LuH2 (I4/mmm), neutral Lu vacancy, under -2% of biaxial strain in the (001) plane, 24-atom cell, H-rich by DFT (PBEsol) => formation energy 1.51 eV
Hf<sub>2</sub>NbMoN<sub>4</sub> (P-6m2), neutral molybdenum-site vacancy, 32-atom supercell, referenced to the pure elements by DFT (PBE) (remark: doubtful: it includes the strain energy of another functional's geometry) => formation energy -0.09 eV
Al<sub>2</sub>PAs (R3m), neutral phosphorus-on-aluminum antisite (next to 3 As and 1 P), 64-atom supercell, referenced to the pure elements by r2SCAN meta-GGA => formation energy 3.31 eV
Cd<sub>3</sub>Zn<sub>2</sub>O<sub>5</sub> (R-3m), neutral cadmium-on-zinc antisite, 30-atom supercell, referenced to the pure elements by r2SCAN meta-GGA (remark: doubtful: it includes the strain energy of another functional's geometry) => formation energy 0.64 eV
CdZnO<sub>2</sub> (P3m1), neutral cadmium-site vacancy, 36-atom supercell, referenced to the pure elements by PBEsol+D3(BJ) (remark: doubtful: it includes the strain energy of another functional's geometry) => formation energy 5.12 eV
CaPbB₄C₄ (I422, no. 97), neutral lead on the calcium site, 40-atom cell, from the pure elements by BLYP (remark: doubtful: it includes the strain energy of another functional's geometry) => formation energy 4.14 eV
TaWSi<sub>2</sub>C<sub>4</sub> (P3m1), neutral interstitial copper, 32-atom supercell, referenced to the pure elements by revPBE (remark: doubtful: it includes the strain energy of another functional's geometry) => formation energy 2.36 eV
Al<sub>2</sub>TaVO<sub>8</sub> (Cm), neutral oxygen-site vacancy (site 7 of 8), 36-atom supercell, referenced to the pure elements by r2SCAN meta-GGA (remark: doubtful: it includes the strain energy of another functional's geometry) => formation energy 4.24 eV